Compound & Case & Theory & Remark & Result \\
\hline
a-SiO₂ slab with 4.1 surface OH per nm² & reaction MoF6 → MoF5* + F* at a full inhibitor layer of butylphosphonic acid (bound by BuPO3H2 + OH* → PC4H10O3* + H2O; 3.4 per nm²), less one molecule per cell,, 1.45 nm² cell & rev-vdW-DF2//r2SCAN+rVV10 & not checked against measurements; one patch of a glass that a learned potential made; the slab has a lower form & reaction energy (from the separated reactants to the adsorbed products) 0.11 eV \\
Si(100) 2×1 with both atoms of every dimer bearing one F & etch step (*Si)GeF3 + *Si-F → *Si + *Si + GeF4(g) (GeF4 leaving, with a neighbour's F; once the site has reacted with 2 F2; Ge in place of the reacting Si atom), 1.18 nm² cell & HSE06-D3(BJ)//r2SCAN+rVV10 & not checked against measurements & reaction energy (to the adsorbed products, before desorption) 1.87 eV \\
elementary step BHCl* + * → BH* + Cl* on Ru(0001) & - & r2SCAN+rVV10//rev-vdW-DF2 & not checked against measurements & reaction energy (each species adsorbed separately) -0.54 eV \\
surface reaction TiCl₄* + AlI₂* ⟶ AlClI₂* + TiCl₃* on the Al-terminated Al₃Ti(110) slab & - & optB88-vdW//rev-vdW-DF2 & this method puts whole depositions too far uphill & reaction energy (each species adsorbed separately) 0.29 eV \\
hydrogenated amorphous silicon carbonitride (SiCN:H) with 21% H (modelled as Si46N32C26H28) & reaction Si-H + H2O → Si-OH + H2 of one molecule with one Si-H bond, at one 1.48 Å bond picked as typical, with the attacked Si bonded to 1 H, 1 N and 2 C, and the leaving H to 1 Si & rev-vdW-DF2 on r2SCAN+rVV10 geometries & the same calculation in r2SCAN+rVV10 missed its lab check on reaction energies; the glass is a bond-switching model; this glass's gap and easiest reactions may be those of defects & reaction energy (from the free gas and the empty glass, with the by-product removed to the gas, negative if favourable) -0.77 eV \\
elementary step CHCHCHCCHO* + * → CCHCHCCHO* + H* on Ir(111) & - & r2SCAN+rVV10//rev-vdW-DF2 & not checked against measurements & reaction energy (each species adsorbed separately) -0.08 eV \\
reaction AlH(Cp)* → AlH* + (Cp)* on Al-terminated RuAl(100) & - & r2SCAN+rVV10//rev-vdW-DF2 & this method puts whole depositions too far uphill & reaction energy (each species adsorbed separately) 0.25 eV \\
NH₂/NH-terminated β-Si₃N₄(0001) (6.0 and 6.0 nm⁻², respectively) & reaction N-SiH2I* + H → N-SiHI* + H2 (hydrogen abstraction by a radical; following N-H* + SiH2I2 → N-SiH2I* + HI; the grafted Si is bonded to one NH of the surface), 1.50 nm² cell & HSE06-D3(BJ)//r2SCAN+rVV10 & not checked against measurements & reaction energy (from the separated reactants to the separated products) -0.67 eV; reaction energy (from the separated reactants to the adsorbed products, before desorption) -0.75 eV; desorption energy of the gaseous product 0.08 eV \\
SiCl₂OCH(CH₂N(CH₃)₂)(CH₃)* → SiClOCH(CH₂N(CH₃)₂)(CH₃)* + Cl* on the Ni-terminated δ-Ni₂Si(100) surface (b < a < c) & - & rev-vdW-DF2 & not checked against measurements & reaction energy (each species adsorbed separately) -0.15 eV \\
reaction Rh(EtCp)(chd)* + O* → Rh(chd)* + cyclo[C(CH2CH3)(O)CHCHCHCH]* on Rh(211) & chd: 1,3-cyclohexadiene & RPBE//rev-vdW-DF2 & this method puts whole depositions too far uphill & reaction energy (each species adsorbed separately) -0.86 eV \\
AlHF₂(a) → AlF₂(a) + H(a) on IrAl(110)-Al/Ir & - & RPBE//rev-vdW-DF2 & this method puts whole depositions too far uphill; a bond is so stretched that an adsorbate may be little more than its pieces & reaction energy (each species adsorbed separately) 0.03 eV \\
reaction cyclo[CCHCHCHCH]* → CHCHCHCCH* on Si-terminated MnP-type RhSi(011) (axes b < a < c) & - & r2SCAN+rVV10//rev-vdW-DF2 & not checked against measurements & reaction energy (each species adsorbed separately) 0.63 eV \\
the reaction SiHF3* → SiHF2* + F* on Co/Si-terminated CoSi(100) & - & r2SCAN+rVV10//rev-vdW-DF2 & not checked against measurements; the slab's lower magnetic state isn't used & reaction energy (each species adsorbed separately) 0.21 eV \\
bare Cu(111) surface & reaction HfCp(NMe2)3 → C11H22HfN3* + H* (by C-H scission; HfCp(NMe2)3 = (cyclopentadienyl)tris(dimethylamido)hafnium) at a full inhibitor layer of pyridine (bound by pyridine → C5H4N* + ½ H2; 4.7 per nm²), 1.48 nm² cell & optB88-vdW//r2SCAN+rVV10 & not checked against measurements; a product has no bond to the surface, and might desorb; the inhibitors move aside, over an unknown barrier & reaction energy (from the separated reactants to the adsorbed products) 0.73 eV \\
CNH(a) → CN(a) + H(a) on Ti₅Si₃(0001)-Si/Ti & - & RPBE//rev-vdW-DF2 & not checked against measurements; its magnetic state may differ from rev-vdW-DF2's; the program warned about an electronic state & reaction energy (each species adsorbed separately) -1.11 eV \\
the reaction AlH2F* → AlHF* + H* on Al-terminated Al3Ta(110) & - & r2SCAN+rVV10//rev-vdW-DF2 & this method puts whole depositions too far uphill & reaction energy (each species adsorbed separately) 0.72 eV \\
otherwise saturated H/Si(110) surface & reaction F* + H* → HF(g) (recombinative desorption) at two bonded surface atoms (Si-F and Ge-H), 1.25 nm² cell & HSE06-D3(BJ)//r2SCAN+rVV10 & not checked against measurements & reaction energy (to the separated products) 2.71 eV; reaction energy (to the adsorbed products, before desorption) 2.49 eV; desorption energy of the gaseous product 0.22 eV \\
reaction MoO(Cp)* → MoO* + (Cp)* on Mo(321) & - & RPBE//rev-vdW-DF2 & this method puts whole depositions too far uphill & reaction energy (each species adsorbed separately) -0.71 eV \\
a-HfO₂ slab with 6.7 surface OH per nm² & reaction O-H* + Hf(NMe2)4 → O-Hf(NMe2)3* + HNMe2 (Hf(NMe2)4 = tetrakis(dimethylamido)hafnium) at a full inhibitor layer of butylamine (bound by BuNH2 + OH* → C4H10N* + H2O; 4.2 per nm²), less one molecule per cell,, 1.19 nm² cell & ωB97M-V//r2SCAN+rVV10 & not checked against measurements; one patch of a glass that a learned potential made; the separated products may be too high & reaction energy (from the separated reactants to the separated products) -1.23 eV \\
Mo(NH₃)Cl₂*-to-Mo(HCl)(NH₂)Cl* conversion on Mo/N-terminated beta-Mo₂N(001) & - & rev-vdW-DF2 & this method puts whole depositions too far uphill & reaction energy (each species adsorbed separately) 1.36 eV \\
the reaction CHCHC(CHC)CHCH* → CHCHC(CHC)CHC* + H* on Co(0001) & - & RPBE//rev-vdW-DF2 & not checked against measurements & reaction energy (each species adsorbed separately) 0.04 eV \\
amorphous Hf2Si2O5N2 & reaction Hf-O + HF → Hf-F + H-O of one molecule with one Hf-O bond, mean over 2 typical bonds & rev-vdW-DF2 on r2SCAN+rVV10 geometries & the same calculation in r2SCAN+rVV10 missed its lab check on reaction energies; a learned potential made the glass; the search is unsure in glasses with a metal; many such bonds gave no path; at some sites the attacked bond doesn't fully break & reaction energy (from the free gas and the empty glass, negative if favourable) 0.06 eV \\
pristine NiAl(110) & reaction RuCp2 → Ru(C5H5)* + C5H5* (RuCp2 = bis(cyclopentadienyl)ruthenium), 0.92 nm² cell & RPBE//r2SCAN+rVV10 & not checked against measurements; other bonds change too & reaction energy (from the separated reactants to the adsorbed products, with the surface annealed) 1.34 eV \\
Ti(NH₂)Cl₃(a) → Ti(NH₂)Cl₂(a) + Cl(a) on TiN(100)-N/Ti & - & r2SCAN+rVV10//rev-vdW-DF2 & this method puts whole depositions too far uphill & reaction energy (each species adsorbed separately) 1.12 eV \\
the reaction Nb(CH3O)4* → Nb(CH3O)3* + CH3O* on Si-terminated NbSi2(10-12) & - & RPBE//rev-vdW-DF2 & this method puts whole depositions too far uphill & reaction energy (each species adsorbed separately) -0.51 eV \\
the reaction Co(Me-amd)2* + H* → Co(Me-amd)* + HMe-amd* on Al/Co-terminated CoAl(110) & HMe-amd: N,N'-dimethylacetamidine, Me-amd: N,N'-dimethylacetamidinate & RPBE//rev-vdW-DF2 & this method puts whole depositions too far uphill & reaction energy (each species adsorbed separately) 0.13 eV \\
amorphous Al2O3 with 7.2 OH per nm² & reaction MoOF4 → MoOF3* + F* at a full inhibitor layer of acetylacetone (enol) (bound by Hacac + OH* → C5H7O2* + H2O; 3.6 per nm²), less one molecule per cell,, 1.11 nm² cell & r2SCAN+rVV10 & not checked against measurements; in the adsorbed product the ligand only bridges to the surface; one patch of a glass that a learned potential made; the slab has a lower form & reaction energy (from the separated reactants to the adsorbed products) -1.67 eV \\
hydroxylated m-ZrO₂(1̄11) with 4.5 bridging OH/nm² & reaction [C2H5O]* + Hf(NMe2)4 → NMe2* + [C2H5O]Hf(NMe2)3 (Hf(NMe2)4 = tetrakis(dimethylamido)hafnium) at a full inhibitor layer of ethanol (bound by EtOH + OH* → C2H5O* + H2O; 4.5 per nm²), less one molecule per cell,, 1.33 nm² cell & optB88-vdW//r2SCAN+rVV10 & not checked against measurements & reaction energy (from the separated reactants to the separated products) 1.89 eV \\
SiOCN glass (H atomic fraction 11%, model stoichiometry Si₄₀O₄₀N₁₈C₁₀H₁₄) & reaction Si-C + HF → Si-F + H-C of one molecule with one Si-C bond, at one 1.98 Å bond picked for a low product, with the attacked Si bonded to 3 O and 1 C, and the leaving C to 2 H and 2 Si at angles of 101°, 102° and 140° to the bond & rev-vdW-DF2 on r2SCAN+rVV10 geometries & the same calculation in r2SCAN+rVV10 missed its lab check on reaction energies; the glass is a bond-switching model & reaction energy (from the free gas and the empty glass, negative if favourable) -2.94 eV \\
CH₃CH₂C(ads) → CH₃CHC(ads) + H(ads) on Si-terminated tetragonal MoSi₂(112) & - & r2SCAN+rVV10//rev-vdW-DF2 & not checked against measurements; the surface itself rearranges & reaction energy (each species adsorbed separately) 0.07 eV \\
unpassivated clean GaAs(110) surface & reaction Si (adatom) + Ga (top layer) → Si (top layer) + Ga (adatom) (an adatom's exchange into the top layer), 1.35 nm² cell & r2SCAN+rVV10 & not checked against measurements & reaction energy -0.67 eV; reaction energy (to the product, at the best site found) -0.80 eV \\
amorphous InGaZnO₄ with an areal OH density of 6.9 groups/nm² & reaction O-H* + O-Hf(NEtMe)3* → (O)2Hf(NEtMe)2* + HNEtMe (later ligand exchange; following O-H* + Hf(NEtMe)4 → O-Hf(NEtMe)3* + HNEtMe; the grafted Hf is bonded to two O of the surface), 1.16 nm² cell & rev-vdW-DF2//r2SCAN+rVV10 & not checked against measurements; one patch of a glass that a learned potential made & reaction energy (to the separated products, at the best site found) 0.90 eV \\